Computed values

1. wurtzite SrO with 2 Be on Sr sites in a 16-formula-unit supercell, one quasi-random cell, stress-free: DFT-PBEsol (remark: not checked against measurements; the wurtzite cell is probably only metastable; the wurtzite cell's phonons weren't tested) energy relative to the B1 phase 110.0 meV per formula unit